First-principles data

| crystal | symmetry | system | measured | method | remark | result |
|---|---|---|---|---|---|---|
| 21R-silicon carbide | - | - | band gap = 2.86 eV (21R, exciton energy gap, at 4.2 or 6 K) | DFT-HSE06 | - | calculated widest gap near the Fermi level 2.735 eV; calculated gap between filled and empty levels 2.735 eV |
| tetragonal TaAuAl intermetallic | P4/nmm | - | - | DFT-PBEsol | - | lowest optical phonon at the zone centre (negative if imaginary) 66.05 cm⁻¹ |
| monoclinic Ta4Nb4AsP7 | Cm | neutral antisite Ta on the Nb sublattice (site 3 of 4), 32-atom cell, μ_i = μ_i(pure element) | - | DFT-HSE06 | doubtful: it includes the strain energy of another functional's geometry | formation energy 0.15 eV |
| tetragonal CaWO4 (calcium tungsten oxide) | I41/amd | (100) facet, 11.0 Å thick | - | HISS | doubtful: it includes the strain energy of another functional's geometry | surface energy 0.38 J/m² |
| Ni2Cu3Al3 | P-62m | - | - | MACE-MPA-0 (machine-learned potential) | - | bulk modulus 126 GPa |
| monoclinic TiIrAu intermetallic | C2/m | Ag incorporated on the Ir sublattice, 1 in every 12 substituted | - | DFT-PBEsol | - | substitution energy 0.99 eV |
| rhombohedral KScSe2 (potassium scandium selenide) | R-3m | - | - | DFT-HSE06 | - | formation energy -1.83 eV per atom |
| IrCoPbO6 | P312 | neutral O interstitial, 27-atom cell, from the pure elements | - | r2SCAN+rVV10 | doubtful: it includes the strain energy of another functional's geometry | formation energy 1.04 eV |
| rhombohedral Sc4Ru2NiGa intermetallic | R-3m | Y incorporated on the Sc sublattice (next to 3 Ga, 1 Ni, 4 Ru and 6 Sc), 1 in every 16 substituted | - | PET-OMat-S (machine-learned potential) | - | substitution energy 0.58 eV |
| rhombohedral Sc4RuCu2Ga intermetallic | R-3m | neutral antisite Ga on the Sc sublattice (next to 4 Cu, 1 Ga, 3 Ru and 6 Sc), 32-atom cell, μ_i = μ_i(pure element) | - | TM | doubtful: it includes the strain energy of another functional's geometry | formation energy 0.40 eV |
| orthorhombic Al2SiO5 | Pnnm | - | band gap = 9.2 eV (andalusite, 300 K, normal-incidence specular reflectance) | r2SCAN0 | - | calculated widest gap near the Fermi level 7.969 eV; calculated gap between filled and empty levels 7.969 eV |
| Mg3HfTi2Pd6 | Cmmm | - | - | DFT-r2SCAN | - | density of states within about 0.4 eV of the Fermi level 0.746 states/eV per atom; highest zone-centre vibration of the computed cell 267.3 cm⁻¹ |
| triclinic Zr3TiNb2N6 (zirconium titanium niobium nitride) | P1 | neutral interstitial O, 24-atom cell, μ_i = μ_i(pure element) | - | BLYP | doubtful: it includes the strain energy of another functional's geometry | formation energy 0.78 eV |
| rhombohedral Sc4Pd2AuAg intermetallic | R-3m | neutral antisite Pd on the Au sublattice, 32-atom cell, μ_i = μ_i(pure element) | - | DFT-PBEsol | - | formation energy -0.15 eV |
| ZrCo3Si2 | P6/mmm | - | - | DFT-PBEsol | - | density of states within about 0.4 eV of the Fermi level 0.685 states/eV per atom |
| tetragonal RhPd3 intermetallic | I4/mmm | - | - | vdW-DF2 | - | density of states within about 0.4 eV of the Fermi level 1.589 states/eV per atom; spin polarisation near the Fermi level -5.38 %; largest spin moment on one atom 0.724 μB |
| monoclinic FeCo5Ga6 intermetallic | C2/m | Si incorporated on the Ga sublattice (next to 6 Co and 2 Fe), 1 in every 12 substituted | - | DFT-HSE06 | - | substitution energy -0.43 eV |
| chalcopyrite copper gallium disulfide | - | Re incorporated on the Ga sublattice, 1 in every 8 substituted | undoped CuGaS2 (chalcopyrite, I-42d): band gap = 2.44 eV | TPSSh | - | calculated widest gap near the Fermi level 1.059 eV; calculated gap between filled and empty levels 1.059 eV |
| orthorhombic Sr2GeO4 (strontium orthogermanate) | Fddd | (010) facet, 7.8 Å thick | - | r2SCAN+D3(BJ)-ATM | - | electron affinity 2.55 eV |
| CaAlF6 | Fm-3m | - | - | r2SCAN+D4 | - | density of states within about 0.2 eV of the Fermi level 1.411 states/eV per atom |
| monoclinic MgCd2STe2 | Cm | Hg incorporated on the Cd sublattice (site 3 of 4), 1 in every 12 substituted | - | DD-RSH-CAM | - | calculated widest gap near the Fermi level 2.013 eV; calculated gap between filled and empty levels 2.013 eV |
| hexagonal Sc3Rh2PdGa3 intermetallic | P-62m | (10-10) facet, 6.2 Å thick | - | DFT-HSE06 | doubtful | density of states within about 0.2 eV of the Fermi level 0.501 states/eV per atom |
| tetragonal MgHfZr6 intermetallic | P4/mmm | Mn incorporated on the Zr sublattice (next to 4 Hf and 8 Zr), 1 in every 24 substituted | - | PBEsol+DMFT | - | largest lasting moment of a d shell in the paramagnet 3.636 μB; largest instantaneous moment of a d shell 3.784 μB |
| orthorhombic RbPS3 | Immm | neutral antisite S on the P sublattice, 40-atom cell, μ_i = μ_i(pure element) | - | DFT-HSE06 | - | formation energy 3.05 eV |
| monoclinic HfSn3O8 (hafnium tin oxide) | Cm | neutral O interstitial, 36-atom cell, μ_i = μ_i(pure element) | - | DFT (LDA) | doubtful: it includes the strain energy of another functional's geometry | formation energy 0.73 eV |
| tetragonal Cs2K2Mg4SbAs3 | I4mm | - | - | PET-MAD-S 1.6 (machine-learned potential) | - | transverse speed of sound in a polycrystal 2.064 km/s; elastic Debye temperature 216.8 K |
| hexagonal NbIr3 intermetallic | P63/mmc | (0001) facet, 8.9 Å thick | - | r2SCAN+SOC | - | density of states within about 0.2 eV of the Fermi level 0.764 states/eV per atom |
| InNbO4 | P2/c | Sr substituting for Nb, 1 in 4 | - | DD-r2SCANH | doubtful | calculated widest gap near the Fermi level 2.521 eV |
| lautite (CuAsS) | Pnma | (110) surface, 7.1 Å film | - | vdW-DF-cx | doubtful: it includes the strain energy of another functional's geometry | surface energy 0.78 J/m² |
| Hf3TaMn4 | P4/mmm | Nb substituting for Ta, 1 in 4 | - | SevenNet-0 (machine-learned potential) | - | substitution energy 0.19 eV |
| rhombohedral SrTiO3 (strontium titanium oxide) | R-3c | Ba incorporated on the Sr sublattice, 1 in every 8 substituted | - | MACE-MPA-0+D3(BJ) (machine-learned potential) | - | substitution energy 0.46 eV |
| orthorhombic KMg3CdP3 (potassium magnesium cadmium phosphide) | Pmm2 | - | - | mBEEF | doubtful | hole mass (harmonic mean over directions) 0.724 m_e |